- Ru4NbTa3 (I4/mmm): optPBE-vdW heat of formation -0.28 eV/atom
- Ru4CoRh3 (P2/m): SevenNet-0 (machine-learned potential) K0 261 GPa
- Zn3NiRh2 (P4/mmm): mTASK DOS within ~0.4 eV of EF 0.489 states/eV per atom
- HoRh2B2C (I4/mmm), (100) surface, 3.7 Å film: PBEsol+SOC (remark: not the ground state) surface energy 2.00 J/m^2
- Ba2Zn3In4Ga (C222): r²SCAN DOS within ~0.4 eV of EF 0.370 states/eV per atom
- WNbTa6C4N4 (Fmm2): r²SCAN average distance from W to its 6 nearest neighbors 2.233 Å
- Ir4Sc2Mg2B(101) (I4/mmm), slab thickness = 14.0 Å: HSE12s (remark: doubtful: it includes the strain energy of another functional's geometry) surface energy 1.72 J/m^2
- Zn2CuPt9 (P4/mmm), neutral copper-on-platinum antisite defect (Cu_Pt) (site 1 of 4), 48 atoms per supercell: PBEsol DOS within ~0.4 eV of EF 0.769 states/eV per atom